Calculated properties

Compound & Theory & Remark & Result \\
\hline
TaSi$_2$(0001) [P6$_4$22]/InSe(0001) [P-6m2] Schottky contact & r²SCAN+rVV10 with HSE06 band edges & this method failed a lab check: a barrier's change between two metals on one substrate & n-type SBH -0.111 eV; p-type SBH 1.21 eV \\
P-4m2 InGaAs2(001) [zincblende (100)] on F-43m InP(100), fit 2 & r²SCAN+rVV10 & - & work of separation (WoS) 2.09 J m-2; minimum distance across the interface d$_{min}$ 2.55 angstrom; interfacial dipole energy -0.0850 eV \\